PBEsol on HSE06 geometries gives an osmium substitutional on magnesium in magnesium oxide MgO (space group Fm-3m, No. 225) (charge +1, spin 1/2, about D4h symmetry, nucleus: Mg with 6 O at 2.07 to 2.13 Å, 3.02 Å from the atom with the most spin, mean of 4 alike) a ²⁵Mg quadrupolar coupling constant CQ of -1.79 MHz and a Voronoi atomic spin population ρ of 0.004 electrons.